DFT results

With DFT (r2SCAN), we obtain for CuZn15 (P-6m2) a N(E) within ~0.4 eV of E_F of 0.185 states/eV per atom. Calculations on hexagonal Sn3Pt2 (P63/mmc) with rev-vdW-DF2 yield a N(E) within ~0.4 eV of E_F of 0.342 states/eV per atom. With DFT (r2SCAN), we obtain for tetragonal Au2NiFe (P4mm) (remark: doubtful: it relaxed to a cell whose proportions differ from the given one's by over 8%) a N(E) within ~0.4 eV of E_F of 0.525 states/eV per atom, a spin polarization near the Fermi level of -49.29 % and a largest on-site spin moment of 3.253 μB. With r²SCAN-L, we obtain for a substitutional Na impurity at the Ti site in tetragonal Ti2C (I41/amd) (1/16 substitution) a N(E) within ~0.4 eV of E_F of 0.615 states/eV per atom. Calculations on a neutral Zr interstitial in hexagonal SnGaZr4N2 (P-6m2) (cell size N_atoms = 32) with r²SCAN-L yield a N(E) within ~0.4 eV of E_F of 0.482 states/eV per atom. Calculations on a substitutional Al impurity at the Sn site (next to 1 Pt and 1 Sn) in triclinic Sn3PtSr3 (P-1) (1/12 substitution) with optB88-vdW yield a N(E) within ~0.4 eV of E_F of 0.483 states/eV per atom. With r²SCAN+SOC, we obtain for a substitutional In impurity at the Mg site in tetragonal Pd9MoMg2 (P4/mmm) (1/8 substitution) a N(E) within ~0.4 eV of E_F of 0.696 states/eV per atom. With PBEsol+SOC, we obtain for a substitutional Cu impurity at the Fe site in tetragonal FeYb2S4 (I41/amd) (1/4 substitution) (remark: doubtful; 4f moments left out) a N(E) within ~0.4 eV of E_F of 0.393 states/eV per atom, a net spin magnetic moment per cell of 12.98 μB, a largest on-site spin moment of 3.294 μB and a max. abs. orbital moment on a single atom of 0.089 μB. Calculations on a substitutional Bi impurity at the Te site (site 1 of 4) in hexagonal Mo2WNbTe8 (P-6m2) (1/32 substitution) with HSEsol (remark: doubtful: the cells may differ in a second way, such as a distortion that only some of them made, so their differences needn't come from the stated change) yield a N(E) within ~0.4 eV of E_F of 0.300 states/eV per atom. Calculations on a substitutional Al impurity at the Si site (site 1 of 2) in orthorhombic Sn3Ge2Si (Pmm2) (1/4 substitution) with hybrid DFT (HSE06) yield a N(E) within ~0.4 eV of E_F of 0.157 states/eV per atom. Calculations on Ta4VN5 (P-6m2) with DFT (r2SCAN) yield a N(E) within ~0.4 eV of E_F of 0.074 states/eV per atom. Calculations on tetragonal W8Nb (I4/mmm) with DFT (r2SCAN) yield a N(E) within ~0.4 eV of E_F of 0.380 states/eV per atom. With BEEF-vdW, we obtain for a neutral Cu monovacancy in tetragonal CuTiSb (I4/mmm) (cell size N_atoms = 30) a N(E) within ~0.4 eV of E_F of 0.658 states/eV per atom. With DFT (r2SCAN), we obtain for monoclinic WNb5Ta (Cm) a N(E) within ~0.4 eV of E_F of 1.187 states/eV per atom and a Ta6W–Nb6W mixing energy (C2/m endmembers as reference) of 3.931 meV per atom. With DFT-LDA, we obtain for triclinic Ga4Zn2Ag5 (P-1) a N(E) within ~0.4 eV of E_F of 0.277 states/eV per atom. Calculations on tetragonal Hf2Si (I4/mcm) with AM05 yield a N(E) within ~0.4 eV of E_F of 0.485 states/eV per atom. With hybrid DFT (HSE06), we obtain for a substitutional Se impurity at the B site in AlB2-type YB2 (1/36 substitution) a N(E) within ~0.4 eV of E_F of 0.243 states/eV per atom. Calculations on a neutral Zr vacancy in Zr3Ta2Ge3 (P63/mcm) (32-atom cell) with r²SCAN+D3(BJ)-ATM+SOC yield a N(E) within ~0.4 eV of E_F of 0.443 states/eV per atom. Calculations on hexagonal Sn5Cu6Au (P-6m2) with DFT (r2SCAN) yield a N(E) within ~0.4 eV of E_F of 0.353 states/eV per atom. Calculations on B substituting for C (site 3 of 3) in Hf4Ti3C3N4 (R3m) (16.7% B) with DFT (r2SCAN) yield a N(E) within ~0.4 eV of E_F of 0.297 states/eV per atom. With HSE03, we obtain for a neutral Cr monovacancy in tetragonal Cr2WTa (P4/mmm) (cell size N_atoms = 32) a N(E) within ~0.4 eV of E_F of 0.630 states/eV per atom. With DFT (r2SCAN), we obtain for a substitutional Pb impurity at the In site (4-fold site) in cubic In5CaO8 (F-43m) (1/20 substitution) a N(E) within ~0.4 eV of E_F of 0.075 states/eV per atom. With DFT (PBEsol), we obtain for Ga substituting for Al (next to 3 Co) in CoCuAl3 (R3m) (1 in 21) a N(E) within ~0.4 eV of E_F of 0.715 states/eV per atom, a spin polarization near the Fermi level of -30.53 %, a net spin magnetic moment per cell of 6.147 μB and a largest on-site spin moment of 0.981 μB. Calculations on a neutral Cu monovacancy in tetragonal Ga2ZnCuLa (I-4m2) (cell size N_atoms = 25) with DFT (PBEsol) yield a N(E) within ~0.4 eV of E_F of 0.466 states/eV per atom.